compound & symmetry & case & theory & remark & deformation enthalpy at 12.5% elongation [meV/atom] & deformation enthalpy at 15% elongation [meV/atom] & deformation enthalpy at 17.5% elongation [meV/atom] & deformation enthalpy at 20% elongation [meV/atom] & deformation enthalpy at 22.5% elongation [meV/atom] & deformation enthalpy at 25% elongation [meV/atom] \\
\hline
Co & P6$_{3}$/mmc & relaxed [0001] tensile loading at a fixed hydrostatic pressure of 4 GPa, with the pressurized crystal as the stress and strain reference & DFT-PBEsol & past the first instability in PBEsol & 162.7 & 220.8 & 282.8 & 347.5 & 413.6 & 480.3 \\